[HSE06] Fe3B (Pnma), +1.5% uniaxial strain along [001] (remark: doubtful): energy relative to the unstrained cell = 1.507 meV/atom, uniaxial stress, positive in tension = 2.087 GPa
[PBEsol] tetragonal TcRb₃O₄ (No. 121), under uniaxial strain of -2% in the [100] direction: energy relative to the unstrained cell = 1.277 meV/atom, uniaxial stress, positive in tension = -0.954 GPa
[SevenNet-0 (machine-learned potential)] tetragonal Ir₈Fe (No. 139), (001) biaxial strain, ε∥ = +3%, ε⊥ = 0: energy relative to the unstrained cell = 39.17 meV/atom, mean in-plane stress, positive in tension = 13.10 GPa
[PET-OMat-S (machine-learned potential)] tetragonal Bi₂Ca₄O (No. 139), +2.4% shear deformation between [001] and [100]: energy relative to the unstrained cell = 1.220 meV/atom, shear stress = 0.604 GPa
[GFN1-xTB (tight binding)] rhombohedral Al₂Ga₃P₄Sb (No. 160), (11-20) biaxial strain, ε∥ = -2.25%, ε⊥ = 0: energy relative to the unstrained cell = 12.13 meV/atom, mean in-plane stress, positive in tension = -3.961 GPa
[LDA] tetragonal CuPt₅Co₄ (No. 123), biaxially strained by +1% in the (001) plane: energy relative to the unstrained cell = 2.921 meV/atom, mean in-plane stress, positive in tension = 3.412 GPa
[PBEsol] tetragonal strontium titanium trioxide, biaxially strained by -3% in the (001) plane: energy relative to the unstrained cell = 23.46 meV/atom, mean in-plane stress, positive in tension = -10.63 GPa
[r²SCAN] monoclinic Cu₆Ag₆RuCo₃ (No. 6), under uniaxial strain of -0.5% in the [100] direction (remark: doubtful): energy relative to the unstrained cell = 0.126 meV/atom, uniaxial stress, positive in tension = -0.730 GPa